{"formula": "ErGa4Hf2", "sg": "I4/mmm", "xc": "PBEsol", "largest spin moment on one atom [μB]": 2.548}